Calculated properties

We ran rev-vdW-DF2 on Me2NH on bare Mo(110) (coverage 0.89 per nm², intact) and found that its shortest bond from adsorbate N to surface Mo is 2.33 Å.